First-principles data

| formula | symmetry | system | theory | result |
|---|---|---|---|---|
| Mg2ZnO3 (magnesium zinc oxide) | Immm | +2.4% shear deformation between [010] and [100] | PET-MAD-S 1.6 (machine-learned potential) | E(ε) − E(0) 2.248 meV atom⁻¹; shear stress 3.166 GPa |
| Sc6N3S2O | C2/m | - | r²SCAN | calculated bandgap 0.00 eV |